Crystal; Case; Theory; Remark; Result
methylated a-SiO2 (SiOCH model) with 2.8 Si-CH3 and 1.4 OH per nm²; "reaction EtSH → SEt* + H* (by S-H scission, opening one of the surface's Si-O bonds; EtSH = ethanethiol), 1.45 nm² cell"; HSE06-D3(BJ)//r²SCAN+rVV10; "r2SCAN+rVV10 missed its lab check on barriers; one patch of a glass that a learned potential made; the slab may have a lower form"; "reaction barrier from the adsorbed state 1.51 eV; apparent activation energy relative to the separated reactants 0.80 eV"
H-terminated Si(001)-(2×1) except at the reaction site; reaction SbCl3(g) → SbCl2* + Cl* (dissociative adsorption) at the two atoms of one dimer (bare Si and bare Si), 2.36 nm² cell; r²SCAN+rVV10; "this method missed its lab check on barriers; no saddle was found; the barrier from the intact adsorbed state is unknown"; activation barrier from the start of the path 0.00 eV